Ba2Pd6As3 (space group P-62m) | r2SCAN meta-GGA | wavelength (dip in reflectance): 560 nm | reflectance (dip in reflectance): 46 %
Zr<sub>2</sub>FeCo (space group P4/mmm, No. 123) | r2SCAN meta-GGA | wavelength (dip in reflectance): 430 nm | reflectance (dip in reflectance): 47 %
CaRhGe<sub>3</sub> (space group I4mm, No. 107) | r2SCAN meta-GGA | wavelength (dip in reflectance): 520 nm | reflectance (dip in reflectance): 45 %
Tl<sub>3</sub>Au<sub>2</sub>Br<sub>7</sub> (space group I4/mmm, No. 139) | r²SCAN+rVV10 | wavelength (dip in reflectance): 580 nm | reflectance (dip in reflectance): 9 %
Hf<sub>2</sub>TiRh<sub>3</sub> (space group P-3m1, No. 164) | r2SCAN meta-GGA | wavelength (dip in reflectance): 560 nm | reflectance (dip in reflectance): 32 %
La<sub>5</sub>Zn<sub>4</sub>Ge (space group P4/mmm, No. 123) | r2SCAN meta-GGA | wavelength (dip in reflectance): 720 nm | reflectance (dip in reflectance): 57 %
Sc6NiRu5 (space group Immm) | r2SCAN meta-GGA | wavelength (dip in reflectance): 450 nm | reflectance (dip in reflectance): 38 %
Zr5Ru4Cu (space group P4/mmm) | r2SCAN meta-GGA | wavelength (dip in reflectance): 460 nm | reflectance (dip in reflectance): 45 %